Relaxed structures from a DFT study of interstitial O at the Ga core of the Lomer edge dislocation in GaAs (F-43m)

They can include metastable forms and reference structures, such as a clean host or a free molecule. Learned potentials proposed many of the starting structures, and made any amorphous part.

The defect in the dipole's cell (As280Ga280O, charge +2), relaxed in r2SCAN:
561
Lattice="19.9079 -20.1493 -2.0116 19.9108 20.1493 1.9971 0 0 16.0337" pbc="T T T"
Ga 19.91 -18.005 0.003
As 21.994 -16.554 0.009
As 18.045 -16.507 -0.006
Ga 24.405 -12.269 0.021
Ga 20.422 -12.242 -0.004
Ga 16.535 -12.136 -0.015
Ga 12.626 -11.973 -0.017
As 26.473 -10.852 0.033
As 22.435 -10.805 0.001
As 10.612 -10.665 -0.019
As 14.63 -10.669 -0.023
As 18.518 -10.744 -0.016
Ga 8.623 -6.675 -0.011
Ga 12.63 -6.685 -0.033
Ga 16.515 -6.558 -0.03
Ga 20.399 -6.496 -0.016
Ga 24.395 -6.474 0.001
Ga 28.477 -6.385 0.01
Ga 32.577 -6.391 0.007
As 10.632 -5.381 -0.022
As 6.726 -5.212 -0.009
As 14.513 -5.207 -0.046
As 18.395 -5.063 -0.034
As 22.342 -5.039 -0.01
As 26.372 -4.982 -0.001
As 34.685 -4.987 0
As 30.529 -4.864 0.003
Ga 8.77 -1.4 -0.005
Ga 1.476 -0.756 0.014
Ga 5.405 -0.845 0.039
Ga 19.776 -0.777 -0.023
Ga 23.771 -0.71 -0.012
Ga 37.291 -0.707 -0.005
Ga 27.84 -0.626 -0.007
Ga 33.218 -0.625 -0.006
As 7.572 0.62 0.088
Ga 10.692 -3.947 1.882
Ga 14.395 -3.811 1.933
As 12.474 -2.328 1.891
As 16.167 -2.224 1.928
Ga 12.643 2.149 1.873
As 19.525 -19.406 2.007
Ga 18.27 -15.093 1.999
Ga 22.224 -15.133 2.015
As 20.302 -13.664 2.001
As 24.306 -13.719 2.025
As 16.46 -13.512 1.99
Ga 18.528 -9.354 1.987
Ga 22.455 -9.367 2.007
Ga 26.489 -9.375 2.037
Ga 10.617 -9.325 1.983
Ga 14.627 -9.33 1.982
As 8.61 -8.002 1.993
As 12.626 -8.008 1.979
As 16.574 -7.924 1.974
As 20.476 -7.905 1.993
As 24.459 -7.924 2.014
As 28.512 -7.88 2.019
Ga 6.798 -3.875 2.007
Ga 18.207 -3.647 1.966
Ga 22.164 -3.611 1.994
Ga 26.241 -3.529 2.003
Ga 34.815 -3.533 2.005
Ga 30.529 -3.371 2.007
As 5.079 -2.224 2.044
As 20.087 -2.163 1.988
As 24.084 -2.125 1.996
As 36.97 -2.126 2
As 28.237 -2.028 2
As 32.819 -2.03 2
Ga 3.988 2.106 2.037
Ga 17.149 2.063 1.965
Ga 21.189 2.138 1.981
Ga 25.13 2.205 1.991
Ga 35.901 2.205 1.992
Ga 28.785 2.685 1.988
Ga 32.249 2.684 1.989
As 14.877 3.39 1.959
As 19.067 3.566 1.978
As 23.063 3.637 1.989
As 26.764 3.939 1.988
As 34.268 3.938 1.987
As 30.517 4.282 1.986
Ga 12.613 7.704 2.03
Ga 16.699 7.848 2.001
Ga 20.701 7.898 1.995
Ga 24.598 8.016 1.99
Ga 28.508 8.177 1.985
As 10.605 9.242 2.037
As 14.616 9.244 2.018
As 18.678 9.321 2.003
As 22.608 9.399 1.994
As 26.506 9.485 1.988
Ga 24.631 13.589 1.992
Ga 16.75 13.664 2.011
Ga 20.754 13.66 2.004
As 18.807 15.11 2.007
As 22.768 15.105 2.006
As 8.794 -2.53 2.073
Ga 8.082 1.985 2.129
As 6.152 3.506 2.052
Ga 8.551 7.784 2.083
As 10.381 3.311 2.21
As 13.406 0.639 3.824
As 10.651 -5.268 3.927
As 14.49 -5.181 3.942
Ga 15.658 -0.784 3.895
Ga 19.927 -18.004 4.011
As 22.019 -16.56 4.015
As 18.056 -16.509 4.003
Ga 24.415 -12.274 4.031
Ga 20.426 -12.244 4.005
Ga 16.535 -12.137 3.994
Ga 12.624 -11.973 3.991
As 26.486 -10.864 4.047
As 22.441 -10.811 4.01
As 10.611 -10.662 3.988
As 14.63 -10.671 3.986
As 18.519 -10.747 3.991
Ga 8.668 -6.616 3.964
Ga 12.597 -6.646 3.966
Ga 16.491 -6.538 3.96
Ga 20.382 -6.481 3.991
Ga 24.387 -6.47 4.017
Ga 28.476 -6.388 4.023
Ga 32.578 -6.394 4.02
As 6.723 -5.216 4.014
As 18.37 -5.042 3.972
As 22.331 -5.033 4.002
As 26.368 -4.982 4.011
As 34.684 -4.988 4.011
As 30.528 -4.865 4.015
Ga 9.389 -1.163 4.046
Ga 11.82 -1.15 3.98
Ga 5.502 -0.818 4.047
Ga 19.706 -0.75 3.982
Ga 1.502 -0.75 4.023
Ga 23.74 -0.703 3.995
Ga 37.298 -0.705 4.003
Ga 27.827 -0.623 4.001
Ga 33.218 -0.624 4.002
As 3.636 0.698 4.033
As 17.552 0.698 3.978
As 21.591 0.746 3.989
As 25.628 0.819 3.997
As 35.412 0.817 3.998
As 29.276 1.349 3.994
As 31.761 1.345 3.993
Ga 14.784 4.869 3.985
Ga 18.871 4.997 3.985
Ga 22.848 5.055 3.993
Ga 26.675 5.311 3.992
Ga 34.36 5.309 3.99
Ga 30.518 5.581 3.99
As 16.762 6.374 3.989
As 20.803 6.468 3.993
As 24.661 6.638 3.993
As 28.511 6.843 3.989
As 32.526 6.843 3.985
Ga 10.614 10.744 4.042
Ga 14.631 10.738 4.023
Ga 18.675 10.766 4.008
Ga 22.607 10.791 3.998
Ga 26.515 10.826 3.994
As 16.667 12.203 4.016
As 20.658 12.239 4.008
As 24.562 12.225 3.997
As 12.627 12.262 4.027
Ga 18.983 16.538 4.014
Ga 22.94 16.503 4.02
As 21.062 17.991 4.017
As 7.695 0.546 4.072
Ga 6.354 4.943 4.065
As 12.623 6.219 4.053
As 8.504 6.29 4.097
Ga 10.518 4.77 4.189
As 12.447 -2.472 5.948
As 16.105 -2.189 5.913
Ga 13.032 1.935 5.946
As 19.535 -19.405 6.014
Ga 18.278 -15.093 6.006
Ga 22.241 -15.137 6.019
As 20.314 -13.669 6.006
As 24.333 -13.736 6.027
As 16.466 -13.513 5.998
Ga 22.456 -9.368 6.009
Ga 26.498 -9.39 6.046
Ga 10.614 -9.313 5.986
Ga 14.618 -9.315 5.98
Ga 18.52 -9.347 5.986
As 8.623 -7.969 5.972
As 12.617 -7.989 5.971
As 16.566 -7.913 5.966
As 20.474 -7.907 5.989
As 24.465 -7.931 6.022
As 28.517 -7.887 6.032
Ga 10.623 -3.991 5.974
Ga 6.832 -3.842 6.013
Ga 14.39 -3.839 5.959
Ga 18.166 -3.614 5.957
Ga 22.145 -3.599 5.999
Ga 26.233 -3.524 6.01
Ga 34.817 -3.53 6.013
Ga 30.528 -3.369 6.015
As 8.784 -2.492 6.009
As 5.095 -2.212 6.039
As 20.06 -2.15 5.988
As 24.07 -2.12 6.001
As 36.975 -2.124 6.008
As 28.231 -2.026 6.007
As 32.82 -2.028 6.008
Ga 4.024 2.105 6.037
Ga 17.185 2.098 5.989
Ga 21.201 2.145 5.995
Ga 25.134 2.207 6.001
Ga 35.908 2.205 6.001
Ga 28.789 2.685 5.998
Ga 32.252 2.683 5.996
As 6.21 3.479 6.05
As 14.989 3.46 6.003
As 19.103 3.58 5.992
As 23.073 3.641 5.998
As 26.768 3.939 5.997
As 34.272 3.936 5.994
As 30.521 4.282 5.995
Ga 16.696 7.836 6.004
Ga 20.7 7.893 5.999
Ga 24.596 8.015 5.998
Ga 28.509 8.178 5.992
As 14.626 9.25 6.032
As 18.675 9.313 6.006
As 22.607 9.397 6.001
As 26.504 9.482 5.996
Ga 24.634 13.587 6.004
Ga 16.748 13.661 6.023
Ga 20.752 13.656 6.017
As 18.805 15.108 6.019
As 22.766 15.1 6.022
Ga 8.158 1.944 6.072
As 10.583 3.13 6.09
Ga 12.628 7.719 6.055
Ga 8.568 7.761 6.096
As 10.61 9.239 6.053
Ga 15.703 -0.825 7.935
Ga 19.93 -18.004 8.018
As 22.023 -16.561 8.022
As 18.059 -16.509 8.011
Ga 24.426 -12.282 8.026
Ga 20.429 -12.243 8.005
Ga 16.534 -12.131 7.996
Ga 12.626 -11.967 7.995
As 26.515 -10.9 8.046
As 22.451 -10.817 8.008
As 10.613 -10.655 7.99
As 14.629 -10.662 7.986
As 18.521 -10.745 7.99
Ga 8.637 -6.652 7.993
Ga 12.596 -6.658 7.979
Ga 16.501 -6.556 7.974
Ga 20.385 -6.484 7.983
Ga 24.387 -6.468 8.016
Ga 28.476 -6.385 8.027
Ga 32.58 -6.391 8.026
As 10.618 -5.333 7.979
As 6.73 -5.202 8.017
As 14.504 -5.213 7.957
As 18.373 -5.05 7.95
As 22.331 -5.032 8.001
As 26.368 -4.981 8.015
As 34.687 -4.987 8.018
As 30.529 -4.864 8.021
Ga 9.399 -1.209 8.01
Ga 11.834 -1.21 7.963
Ga 5.529 -0.812 8.04
Ga 19.72 -0.75 7.993
Ga 1.515 -0.747 8.028
Ga 23.748 -0.703 8.004
Ga 37.305 -0.704 8.011
Ga 27.831 -0.623 8.009
Ga 33.223 -0.623 8.01
As 13.498 0.532 7.962
As 3.652 0.697 8.036
As 17.579 0.685 7.982
As 21.607 0.742 7.997
As 25.636 0.818 8.004
As 35.417 0.817 8.006
As 29.282 1.348 8.003
As 31.767 1.346 8.002
Ga 14.836 4.901 8.018
Ga 18.897 4.999 8.001
Ga 22.861 5.057 8.003
Ga 26.682 5.312 8
Ga 34.364 5.31 7.997
Ga 30.523 5.581 7.998
As 16.8 6.393 8.016
As 20.82 6.475 8.005
As 24.671 6.641 8.002
As 28.517 6.846 7.997
As 32.53 6.844 7.993
Ga 14.636 10.731 8.041
Ga 18.672 10.753 8.02
Ga 22.611 10.792 8.006
Ga 26.531 10.847 7.986
As 16.669 12.199 8.03
As 20.655 12.231 8.018
As 24.565 12.227 8.009
As 12.63 12.255 8.041
Ga 18.989 16.541 8.021
Ga 22.955 16.518 8.024
As 21.069 17.995 8.023
As 7.732 0.538 8.055
Ga 10.615 4.626 8.11
Ga 6.387 4.919 8.055
As 8.575 6.205 8.076
As 12.652 6.192 8.056
Ga 10.62 10.732 8.057
As 12.459 -2.509 9.945
As 16.18 -2.266 9.898
As 19.53 -19.407 10.021
Ga 18.275 -15.09 10.012
Ga 22.232 -15.135 10.023
As 20.31 -13.662 10.012
As 24.325 -13.731 10.031
As 16.465 -13.508 10.003
Ga 18.532 -9.359 9.994
Ga 22.463 -9.375 10.006
Ga 26.499 -9.391 10.032
Ga 10.613 -9.321 9.997
Ga 14.622 -9.323 9.992
As 8.616 -7.987 10.005
As 12.619 -8.002 9.984
As 16.578 -7.931 9.976
As 20.484 -7.916 9.983
As 24.468 -7.933 10.017
As 28.516 -7.886 10.031
Ga 10.623 -4.006 9.989
Ga 14.412 -3.861 9.964
Ga 6.849 -3.832 10.019
Ga 18.222 -3.663 9.954
Ga 22.166 -3.608 10.005
Ga 26.243 -3.526 10.016
Ga 34.82 -3.529 10.02
Ga 30.531 -3.368 10.021
As 8.805 -2.478 10.024
As 5.102 -2.211 10.036
As 20.09 -2.165 9.989
As 24.088 -2.125 10.007
As 36.978 -2.124 10.015
As 28.24 -2.027 10.014
As 32.823 -2.028 10.016
Ga 13.148 1.878 10.024
Ga 4.026 2.101 10.04
Ga 17.241 2.068 10
Ga 21.226 2.138 10.004
Ga 25.148 2.205 10.009
Ga 35.912 2.206 10.009
Ga 28.797 2.685 10.007
Ga 32.258 2.684 10.004
As 15.05 3.442 10.013
As 19.132 3.576 10.004
As 23.09 3.64 10.006
As 26.778 3.941 10.005
As 34.277 3.939 10.003
As 30.528 4.283 10.003
Ga 16.704 7.824 10.039
Ga 20.712 7.899 10.01
Ga 24.61 8.027 10.002
Ga 28.513 8.183 9.997
As 18.679 9.309 10.029
As 22.615 9.403 10.01
As 26.517 9.501 9.995
Ga 24.643 13.6 10.014
Ga 16.753 13.664 10.031
Ga 20.758 13.661 10.02
As 18.81 15.11 10.025
As 22.771 15.106 10.023
Ga 8.155 1.918 10.064
As 10.637 3.042 10.101
As 6.217 3.47 10.053
Ga 8.606 7.694 10.081
Ga 12.638 7.674 10.071
As 10.624 9.21 10.066
As 14.628 9.231 10.05
As 18.412 -5.091 11.948
Ga 11.902 -1.202 11.93
Ga 15.833 -0.921 11.899
Ga 19.904 -18.006 12.025
As 21.98 -16.553 12.03
As 18.043 -16.505 12.018
Ga 24.413 -12.276 12.032
Ga 20.426 -12.242 12.017
Ga 16.537 -12.135 12.007
Ga 12.626 -11.97 12.007
As 26.492 -10.876 12.038
As 22.442 -10.809 12.018
As 10.613 -10.66 12.004
As 14.632 -10.668 11.997
As 18.521 -10.744 12.005
Ga 12.601 -6.671 11.991
Ga 8.649 -6.65 12.015
Ga 16.523 -6.576 11.983
Ga 20.414 -6.512 11.986
Ga 24.399 -6.475 12.02
Ga 28.479 -6.386 12.031
Ga 32.579 -6.39 12.032
As 10.634 -5.323 12.009
As 6.733 -5.21 12.014
As 14.519 -5.242 11.956
As 22.347 -5.041 12.008
As 26.375 -4.983 12.021
As 34.687 -4.987 12.025
As 30.531 -4.863 12.027
Ga 9.454 -1.13 11.976
Ga 5.518 -0.818 12.037
Ga 19.77 -0.771 11.997
Ga 1.509 -0.75 12.034
Ga 23.773 -0.709 12.011
Ga 37.303 -0.705 12.018
Ga 27.842 -0.625 12.017
Ga 33.224 -0.624 12.018
As 13.699 0.407 11.981
As 3.643 0.694 12.041
As 17.651 0.656 11.991
As 21.644 0.733 12.003
As 25.655 0.816 12.012
As 35.416 0.817 12.013
As 29.289 1.347 12.01
As 31.772 1.348 12.01
Ga 18.917 4.997 12.01
Ga 22.873 5.058 12.009
Ga 26.688 5.314 12.007
Ga 34.365 5.313 12.005
Ga 30.527 5.585 12.005
As 16.793 6.356 12.049
As 20.832 6.479 12.011
As 24.679 6.647 12.005
As 28.521 6.85 12.003
As 32.532 6.85 11.999
Ga 14.634 10.733 12.046
Ga 18.679 10.766 12.026
Ga 22.612 10.794 12.017
Ga 26.524 10.836 12.008
As 16.669 12.201 12.035
As 20.662 12.239 12.024
As 24.567 12.228 12.015
As 12.629 12.258 12.043
Ga 18.993 16.543 12.028
Ga 22.961 16.52 12.026
As 21.074 17.995 12.027
As 7.709 0.54 12.07
Ga 10.646 4.575 12.082
Ga 14.859 4.796 12.065
Ga 6.367 4.913 12.054
As 12.679 6.138 12.098
As 8.58 6.165 12.111
Ga 10.618 10.736 12.053
As 8.834 -2.513 13.94
As 12.49 -2.531 13.902
As 16.269 -2.347 13.873
As 19.509 -19.404 14.032
Ga 18.266 -15.092 14.023
Ga 22.213 -15.134 14.037
As 20.297 -13.66 14.025
As 24.291 -13.714 14.046
As 16.459 -13.509 14.014
Ga 18.532 -9.356 14.011
Ga 22.459 -9.371 14.024
Ga 26.496 -9.386 14.044
Ga 10.616 -9.326 14.011
Ga 14.631 -9.33 14.003
As 8.611 -8.001 14.012
As 12.627 -8.012 13.995
As 16.578 -7.925 14
As 20.482 -7.908 14.009
As 24.466 -7.93 14.029
As 28.513 -7.881 14.039
Ga 6.824 -3.858 14.018
Ga 14.465 -3.892 13.954
Ga 18.286 -3.721 13.953
Ga 22.185 -3.615 14.014
Ga 26.251 -3.529 14.025
Ga 34.819 -3.531 14.028
Ga 30.533 -3.369 14.03
As 5.097 -2.214 14.041
As 20.116 -2.177 14.001
As 24.101 -2.127 14.018
As 36.975 -2.125 14.023
As 28.245 -2.028 14.024
As 32.823 -2.028 14.024
Ga 3.964 2.102 14.045
Ga 17.371 2.069 14
Ga 21.276 2.132 14.009
Ga 25.167 2.204 14.017
Ga 35.903 2.205 14.016
Ga 28.804 2.686 14.013
Ga 32.258 2.684 14.014
As 19.218 3.59 14.01
As 23.121 3.645 14.014
As 26.789 3.944 14.012
As 34.274 3.941 14.011
As 30.531 4.286 14.011
Ga 16.704 7.845 14.031
Ga 20.705 7.896 14.02
Ga 24.601 8.016 14.014
Ga 28.511 8.179 14.009
As 14.619 9.236 14.049
As 18.681 9.319 14.028
As 22.611 9.399 14.019
As 26.508 9.485 14.01
Ga 24.64 13.593 14.021
Ga 16.753 13.665 14.036
Ga 20.758 13.662 14.028
As 18.81 15.111 14.031
As 22.773 15.106 14.028
Ga 10.659 -4.036 14.052
Ga 7.975 1.931 14.091
As 15.196 3.347 14.095
As 6.106 3.501 14.069
Ga 8.576 7.744 14.066
Ga 12.618 7.69 14.076
As 10.612 9.229 14.059
Ga 13.799 1.34 14.251
As 10.25 3.1 14.354
O 14.286 -0.114 15.534
As 11.773 1.408 15.55
Ga 12.642 -1.074 15.805
Ga 15.947 -0.985 15.849
As 17.664 0.669 16.002
As 21.641 0.735 16.018
As 25.651 0.817 16.025
As 35.407 0.817 16.022
As 29.284 1.349 16.019
As 31.767 1.347 16.019
Ga 14.838 4.869 16.046
Ga 18.895 4.999 16.017
Ga 22.861 5.055 16.019
Ga 26.681 5.312 16.017
Ga 34.36 5.311 16.015
Ga 30.522 5.582 16.015
As 16.787 6.39 16.029
As 20.818 6.476 16.025
As 24.669 6.641 16.019
As 28.515 6.846 16.014
As 32.528 6.846 16.01
Ga 14.632 10.737 16.048
Ga 18.676 10.767 16.033
Ga 22.607 10.79 16.024
Ga 26.517 10.826 16.016
As 16.667 12.203 16.04
As 20.659 12.239 16.031
As 24.563 12.223 16.022
As 12.627 12.26 16.049
Ga 18.99 16.54 16.036
Ga 22.954 16.511 16.034
As 21.071 17.993 16.035
As 3.587 0.711 16.058
Ga 6.325 4.938 16.078
As 12.611 6.168 16.068
As 8.464 6.307 16.108
Ga 10.612 10.742 16.06
Ga 10.429 4.774 16.222
